triclinic AgAsRb₂S₄ in P1̄, #2; derived from G₀W₀@HSE06; G₀W₀ quasiparticle gap opening relative to HSE06: 0.89 eV
rhombohedral Al₉N₇O₃ in R3m, #160; r2SCAN; enthalpy of formation: -1.94 eV per atom
hexagonal LaPbZn in P6₃/mmc, #194; r2SCAN; V/N: 27.2 A^3/atom
orthorhombic CsH₂NaPd in Cmcm, #63; r2SCAN; magnetization M: 0.00 Bohr magnetons per atom
LiTl3Sb4O12 in P3; r2SCAN; enthalpy of formation: -1.49 eV per atom
rhombohedral GeNi₃PbS₂ in R3̄m, #166; r2SCAN; magnetization M: 0.00 Bohr magnetons per atom
tetragonal Ca₁₂Ni₂Pb₃ in I4/mmm, #139; r2SCAN; magnetization M: 0.00 Bohr magnetons per atom
cubic Br₃CsSn; HSEsol; enthalpy of formation: -1.30 eV per atom
tetragonal GeMn₂Rh₄Sn in P4/nmm, #129; r2SCAN; crystal density: 10.19 g/cm^3; cohesive energy: 5.01 eV per atom; Fermi-level density of states: 0.30 per eV per atom
Tl2PdI4Br2 in P21/c; r2SCAN+rVV10; V/N: 33.3 A^3/atom
tetragonal Li₂Mg₄MnNiO₈ in I4/mmm, #139, transition: Curie; r2SCAN linear response; linear-response magnon bandwidth W: 231 meV
MoO₃-II; r2SCAN+D4; magnetization M: 0.00 Bohr magnetons per atom
monoclinic P₂Pt₅ in C2/c, #15, NM calculation; PBE; V/N: 16.8 A^3/atom
monoclinic I₆Li₂Tc in C2/m, #12; PBE with spin-orbit coupling in second variation; magnetocrystalline anisotropy energy density K calculated with PBE: 0.79 MJ/m³; PBE magnetic anisotropy energy (MAE) per magnetic atom: 1.459 meV; PBE orbital magnetic moment of the most magnetic atom: 0.106 μB
Fe6Ge2P in P-62m; r2SCAN; V/N: 12.0 A^3/atom
BaSrRu4As4 in P4/mmm; r2SCAN; V/N: 20.7 A^3/atom
tetragonal CrMnPt₂ in I4/mmm, #139; PBE; highest magnetic moment on any atom: 3.51 μB; spontaneous magnetization: 0.00 T; spin polarization ratio at the Fermi energy (absolute value): 0.0 %
TlYS2 in P-3m1; HSE06; calculated Eg: 1.34 eV
tetragonal NdOs₃Si₃Th in P4/nmm, #129, plane: (0 0 1), along: 1 0 0; PBEsol; τ_ideal: 4.8 GPa; shear strain at peak stress: 10 %
monoclinic BaCaO₆SrW in Cm, #8; HSE06; calculated minimum vertical gap between the valence and conduction bands: 4.50 eV
rhombohedral As₁₀Ba₃Gd₂Th₅ in R3̄m, #166; r2SCAN+rVV10; V/N: 29.2 A^3/atom
orthorhombic Hg₂InSrTe₄ in P222, #16; r2SCAN; V/N: 33.9 A^3/atom
monoclinic Eu₂S₄Si in P2₁, #4; r2SCAN; crystal density: 4.58 g/cm^3; ΔE vs. competing phases: -46 meV atom⁻¹; cohesive energy: 4.75 eV per atom [expt.: Eu2S4Si (monoclinic, P21/m): density 4.561 g/cm³ (single crystal, calculated from X-ray cell)]
cubic Al₆MgTb in Fm3̄m, #225; r2SCAN (remark: 4f moments left out); magnetization M: 0.00 Bohr magnetons per atom